Calculated properties

Formula & Space group & Theory & Remark & E$_{f}$ [eV/atom] \\
\hline
HfTaSi & P4/nmm & hybrid DFT (HSE06) & doubtful: it includes the strain energy of another functional's geometry & -0.7 \\
Sc3Zn2Sn & P4/mmm & r2SCAN+SOC & - & -0.5 \\
CsAlTe2 & C2/c & PET-OMAD-S (machine-learned potential) & - & -0.8 \\
V$_{3}$Rh$_{2}$Pt & P4/mmm & DFT-LDA & doubtful: it includes the strain energy of another functional's geometry & -0.4 \\